- ZrTi$_3$Te$_8$ in R$\bar{3}$m, -0.5% uniaxial strain along [1-100]: OFR2 calculated band gap 0.00 eV
- CdGeBi$_2$ in I$\bar{4}$2d: LDA lowest zone-centre optic mode frequency (negative when imaginary) 15.85 cm⁻¹
- ScZr$_3$ in P$\bar{6}$m2, on the lattice of YZr3: PBEsol basal-plane ρλ 18.26 10⁻¹⁶ Ω m², ρλ figure of merit for c-axis transport 36.78 10⁻¹⁶ Ω m²
- ScLa$_2$ in I4/mmm: vdW-DF3-opt2 density of states N(E) averaged over approximately E$_F$ ± 0.2 eV 1.774 states/eV per atom
- yttrium zirconium indium oxide Y2ZrInO in P4/mmm: r2SCAN ρλ figure of merit for c-axis transport 24.29 10⁻¹⁶ Ω m²
- tetragonal diplatinum silicide, -2% uniaxial strain along [001]: HSE06 (remark: without LO-TO splitting) highest phonon wavenumber at q = 0 (without LO–TO splitting) 336 cm⁻¹
- stannite-type Cu$_2$CdSnTe$_4$, -1.6% uniaxial strain along [001]: MACE-MPA-0 (machine-learned potential) strain energy 0.638 meV/atom, applied uniaxial stress (σ > 0 for tension) -0.400 GPa
- Ti$_4$VIr$_3$ in I4/mmm: HSE06 calculated band gap 0.00 eV
- CsRbH$_4$N$_2$ in Pm: rMS-RPBEl (remark: doubtful: it includes the strain energy of another functional's geometry) E$_{form}$ -0.20 eV per atom
- Mo2SSe2Te in P3m1: r2SCAN+rVV10 volumetric mass density 6.693 g/cm³, mean nearest-neighbour (NN) spacing 2.532 Å, a-axis lattice constant 3.341 Å, length of lattice vector c 13.08 Å, average nearest-neighbor distance at the 6-coordinate Mo site 2.563 Å
- hafnium(IV) silicate (HfSiO$_4$) in P6$_3$mc, on the lattice of TiSiO4: M08-SO calculated band gap 9.10 eV [observed: unstrained HfSiO4 (amorphous): band gap = 6.0 eV]
- La2Co3Ge in R-3m: r2SCAN lowest zone-centre optic mode frequency (negative when imaginary) 47.97 cm⁻¹
- Sc$_2$Zr$_2$FeRuCo$_2$ in I4mm, +1.2% biaxial strain in the (001) plane: r2SCAN+rVV10 density of states N(E) averaged over approximately E$_F$ ± 0.2 eV 0.376 states/eV per atom, strain energy 4.811 meV/atom, half-trace of the in-plane stress tensor (compression negative) 4.016 GPa
- NbMoB$_2$ in Amm2: PET-OMAD-S (machine-learned potential) G$_{VRH}$ 162.9 GPa, Hill-averaged Young's modulus 402.0 GPa, ν$_{VRH}$ 0.234, longitudinal wave velocity of the polycrystalline aggregate 7.566 km s⁻¹, transverse wave speed c$_T$ in a polycrystalline solid 4.458 km s⁻¹, θ$_D$ from the mean sound velocity 668.3 K
- Cu$_2$HgGeS$_2$Te$_2$ in C2, -2% biaxial strain in the (010) plane: r2SCAN (remark: without LO-TO splitting) highest phonon wavenumber at q = 0 (without LO–TO splitting) 345 cm⁻¹
- BaPb$_3$S$_4$ in Cmmm: DSH calculated smallest valence-to-conduction band gap at the same k-point 1.442 eV